Q: What does hybrid DFT (HSE06) give for Mn substituting for Co in Co2AuS4 (I41/amd) (1 in 8)?
A: The cell spin magnetic moment is 2.201 μB and the highest spin magnetic moment among all atomic sites is 3.319 μB.

Q: What does DFT-PBEsol give for selenium-site tellurium (site 2 of 3) in La3MnGaSe7 (P6_3, no. 173) (1 in 28) (remark: not the ground state)?
A: The cell spin magnetic moment is 20 μB and the highest spin magnetic moment among all atomic sites is 4.250 μB.

Task: estimate the DFT-PBEsol result for zirconium-site gadolinium in t-ZrO2 (1 in 8).
Answer: cell spin magnetic moment 6 μB and highest spin magnetic moment among all atomic sites 6.726 μB

Q: What does DFT-PBEsol give for a neutral vacant zinc site in MgCd2ZnSe4 (P-42m, no. 111) (32-atom cell) (remark: doubtful: the moment doesn't fit the electron count, so bands are partly filled on this k-mesh)?
A: The cell spin magnetic moment is 0.650 μB and the highest spin magnetic moment among all atomic sites is 0.064 μB.

Q: What does r²SCAN+rVV10 give for a neutral P vacancy (site 1 of 4) in PbP2O6 (P21/c) (72-atom cell)?
A: The cell spin magnetic moment is 1 μB and the highest spin magnetic moment among all atomic sites is 0.385 μB.

Task: estimate the DFT (LDA) result for a neutral vacant arsenic site (next to 4 B) in Ga2AlB2As5 (R3m, no. 160) (30-atom cell) (remark: doubtful).
Answer: cell spin magnetic moment 0.000 μB and highest spin magnetic moment among all atomic sites 0.000 μB

Q: What does hybrid DFT (HSE06) give for a neutral vacant selenium site (next to 1 Ga and 3 Mn) in Mn3GaVSe8 (R3m, no. 160) (26-atom cell)?
A: The cell spin magnetic moment is 26 μB and the highest spin magnetic moment among all atomic sites is 4.130 μB.

Task: estimate the TM result for a neutral Fe-on-P antisite in ThFe4P12 (Im-3) (34-atom cell).
Answer: cell spin magnetic moment 1 μB and highest spin magnetic moment among all atomic sites 1.234 μB

Q: What does SOGGA give for P substituting for S (site 1 of 2) in Zn3S2Te (Cc) (1 in 12) (remark: doubtful: the moment doesn't fit the electron count, so bands are partly filled on this k-mesh)?
A: The cell spin magnetic moment is 0.645 μB and the highest spin magnetic moment among all atomic sites is 0.069 μB.

Q: What does rVV10 give for Sn substituting for Cu in orthorhombic CuGeO3 (Pmma) (1 in 6) (remark: not the ground state; doubtful: the moment doesn't fit the electron count, so bands are partly filled on this k-mesh)?
A: The cell spin magnetic moment is 3.271 μB and the highest spin magnetic moment among all atomic sites is 0.497 μB.

Q: What does mTASK give for phosphorus-site germanium in Mg3Pb3P2TeO14 (P321, no. 150) (1 in 4)?
A: The cell spin magnetic moment is 0.999 μB and the highest spin magnetic moment among all atomic sites is 0.111 μB.

Task: estimate the PBEsol+SOC result for neutral antisite nitrogen on the chlorine sublattice in H6CoN2Cl2 (Imma, no. 74) (44-atom cell).
Answer: cell spin magnetic moment 4.002 μB, highest spin magnetic moment among all atomic sites 0.959 μB and largest absolute orbital contribution to an atom's magnetic moment 0.111 μB